Simulation summary

Compound; Case; Functional; Remark; ¹⁷O quadrupolar coupling constant C_Q [MHz]; Quadrupolar asymmetry parameter ηQ
reduced-density amorphous InGaZnO4 (ρ = 5.53 g cm⁻³); "O atom (bonded to 1 In, 1 Ga and 2 Zn; 2.92 Å from the defect) at an O vacancy (charge 0; the missing O was bonded to 1 In and 2 Ga; nearest metals Ga at 1.6 Å, In at 1.7 Å, Ga at 2.5 Å, Zn at 3.0 Å and Ga at 3.5 Å)"; DFT (r2SCAN); "such values missed their lab check; a learned potential made the glass"; 2.58; 0.63